According to HSE06+D3, monoclinic GaTe [No. 12] has a calculated least direct gap of 1.56 eV, a density of 5.75 g/cm³ and an energy above competing phases of -68 meV/atom. When GaTe (C2/m) is measured, the band gap is 1.8 eV (layered, 0 K) and the density is 5.44 g/cm³ (monoclinic).
According to DFT (r2SCAN), Al2RhV3O12 [C2/m] has an energy of formation of -2.5 eV/atom.